Calculated properties

DFT (PBEsol) run on Ru8Mo (#139) finished: density of states within about 0.2 eV of the Fermi energy = 1.071 states/eV per atom, Hill shear modulus = 180.9 GPa, VRH Young's modulus = 459.6 GPa, elastic tensor component C11 = 617.3 GPa, elastic tensor component C12 = 125.5 GPa, elastic tensor component C13 = 256.6 GPa
DFT (r2SCAN) run on SnZnNa2Se4 (#42) (remark: doubtful) finished: average electron effective mass = 0.39 m_e